{"formula": "ZrPbO₄", "sg": "I4₁/a, #88", "xc": "HSE", "CBM effective mass [m0]": 0.42}
{"formula": "LiZn₂GaO₄", "sg": "I4̄2m, #121", "xc": "SevenNet-l3i5 (machine-learned potential)", "c44 [GPa]": 67.73, "Hill-averaged Poisson ratio": 0.330, "polycrystalline longitudinal sound velocity [km s⁻¹]": 5.843, "shear sound speed (polycrystalline) [km s⁻¹]": 2.946, "elastic-constant Debye temperature TD [K]": 431.5}
{"formula": "CaBiAsO₆", "sg": "P312, #149", "case": "ε_biax = +1% in the (112̄0) plane", "xc": "WC", "calculated bandgap energy [eV]": 1.75}
{"formula": "half-Heusler TaIrGe", "case": "+2% (110) biaxial strain, out-of-plane dimension fixed", "xc": "r²SCAN", "lowest ω_opt(Γ) (< 0 if imaginary) [cm-1]": 163.7, "mean electronic dielectric constant ε∞": 16.88, "long-wavelength refractive index n∞ averaged over polarisation directions": 4.108}
{"formula": "Ag2SbS3", "sg": "Imm2", "xc": "MACE-MPA-0 (machine-learned potential)", "Hill-averaged shear modulus GH [GPa]": 10.74, "Hill-averaged Young's modulus [GPa]": 29.33, "Hill-averaged Poisson ratio": 0.365, "polycrystalline longitudinal sound velocity [km s⁻¹]": 3.226, "shear sound speed (polycrystalline) [km s⁻¹]": 1.487, "elastic-constant Debye temperature TD [K]": 171.2}
{"formula": "CaAg2SiS4", "sg": "I222", "xc": "optB86b-vdW", "volume [A^3/atom]": 20.9}
{"formula": "KY2NbO6", "sg": "C2/m", "xc": "r²SCAN", "remark": "doubtful", "CBM effective mass [m0]": 3.77}
{"formula": "Ta₂GaB", "sg": "R3m, #160", "xc": "GGA-PBEsol", "E_f [eV/atom]": -0.49}
{"formula": "LiBaOH", "sg": "P4/nmm, #129", "xc": "GGA-PBEsol", "lowest ω_opt(Γ) (< 0 if imaginary) [cm-1]": 80.91, "mean electronic dielectric constant ε∞": 4.427, "long-wavelength refractive index n∞ averaged over polarisation directions": 2.104, "Δn (ne − no)": 0.030}
{"formula": "PdAg₂", "sg": "P3̄m1, #164", "case": "fixed PdZn₂ cell", "xc": "LDA", "remark": "without LO-TO splitting", "highest-frequency Γ mode without LO–TO splitting [cm-1]": 297}
{"formula": "MgZn3Te4", "sg": "Pm", "xc": "GGA-PBEsol", "remark": "doubtful", "mean electronic dielectric constant ε∞": 7.949, "long-wavelength refractive index n∞ averaged over polarisation directions": 2.820}
{"formula": "LaNiSi₂", "sg": "R3̄m, #166", "xc": "HISS", "lowest ω_opt(Γ) (< 0 if imaginary) [cm-1]": 142.1}
{"formula": "Ba₄LiAg₃P₄", "sg": "Imm2, #44", "xc": "AM05", "mh* (harmonic average over directions) [m0]": 0.145}
{"formula": "Zn₂Ga₂S₅", "sg": "P3̄m1, #164", "xc": "rVV10", "remark": "without LO-TO splitting", "highest-frequency Γ mode without LO–TO splitting [cm-1]": 412}
{"formula": "ZrSnPtS₄Se₂", "sg": "Cm, #8", "xc": "rVV10", "remark": "doubtful: the cell and its end members may not have kept one structure", "ΔH_mix relative to ZrSn₂S₄Se₂ (Cm) and ZrPt₂S₄Se₂ (Cm) [meV atom⁻¹]": 9.175}
{"formula": "Au₂InSn", "sg": "I4̄m2, #119", "xc": "r²SCAN", "E_f [eV/atom]": 0.02}
{"formula": "Ta2CrFe", "sg": "Fm-3m", "case": "+2% biaxial strain in the (001) plane", "xc": "LDA", "average DOS within approximately ±0.2 eV of the Fermi level [states/eV per atom]": 0.578, "average vF [10⁵ m/s]": 2.794, "strain-induced change in total energy [meV atom⁻¹]": 17.91, "average in-plane normal stress (+ tensile, − compressive) [GPa]": 10.26}
{"formula": "In₂Sn", "sg": "C2/m, #12", "xc": "optB86b-vdW", "remark": "doubtful", "average DOS within approximately ±0.2 eV of the Fermi level [states/eV per atom]": 0.444}
{"formula": "3R-indium monoselenide", "case": "+2.4% (0001) biaxial strain, out-of-plane dimension fixed", "xc": "PET-OMat-S+D3(BJ) (machine-learned potential)", "strain-induced change in total energy [meV atom⁻¹]": 8.726, "average in-plane normal stress (+ tensile, − compressive) [GPa]": 1.873}
{"formula": "GeGa₂Te₄", "sg": "R3̄m, #166", "xc": "LDA", "compression modulus [GPa]": 40}
{"formula": "TiPd₂Zn", "sg": "I4/mmm, #139", "xc": "PET-OMAD-S (machine-learned potential)", "lowest ω_opt(Γ) (< 0 if imaginary) [cm-1]": 113.4}
{"formula": "ZrNbVN₃", "sg": "Cm, #8", "xc": "PET-OMAD-S (machine-learned potential)", "E_f [eV/atom]": -1.38}
{"formula": "LiGaSSe", "sg": "I2₁2₁2₁, #24", "xc": "GGA-PBEsol", "volume [A^3/atom]": 21.3}
{"formula": "β-tellurium trioxide", "case": "ε = +3% along [0001], all other strain components zero", "xc": "GGA-PBEsol", "remark": "without LO-TO splitting", "highest-frequency Γ mode without LO–TO splitting [cm-1]": 759}
{"formula": "La₃PS₂", "sg": "Immm, #71", "case": "fixed Y₃PS₂ cell", "xc": "SevenNet-l3i5 (machine-learned potential)", "lowest ω_opt(Γ) (< 0 if imaginary) [cm-1]": 83.71}
{"formula": "V₂Ir₃Ga", "sg": "P4/mmm, #123", "xc": "SevenNet-l3i5 (machine-learned potential)", "remark": "without LO-TO splitting", "highest-frequency Γ mode without LO–TO splitting [cm-1]": 272}
{"formula": "Ta₅Ru", "sg": "C2/m, #12", "case": "[010] axis strained uniaxially by +1.5%", "xc": "HSE", "calculated bandgap energy [eV]": 0.00}
{"formula": "Be₂Si", "sg": "Fm3̄m, #225", "xc": "HSE", "E_f [eV/atom]": 0.25}
{"formula": "yttrium niobate", "sg": "P2/c, #13", "case": "[100] axis strained uniaxially by +1.2%", "measured": "unstrained YNbO4 (M fergusonite (monoclinic), C2/c): highest zone-centre phonon = 832 cm⁻¹ (Raman-active modes only, Raman spectroscopy)", "xc": "r²SCAN", "remark": "without LO-TO splitting", "highest-frequency Γ mode without LO–TO splitting [cm-1]": 800}
{"formula": "TiZn₃", "sg": "P4/mmm, #123", "xc": "r2SCAN+SOC", "average DOS within approximately ±0.2 eV of the Fermi level [states/eV per atom]": 0.512}
{"formula": "alpha-gallium oxide", "sg": "R3̄c, #167", "case": "[11̄00] axis strained uniaxially by +3%", "xc": "r²SCAN", "average transverse strain [%]": -0.890}
{"formula": "hafnium oxide", "sg": "Pmn2₁, #31", "measured": "HfO2 (phase not stated): smallest direct gap = 5.9 eV", "xc": "AM05", "calculated lowest direct bandgap [eV]": 4.073}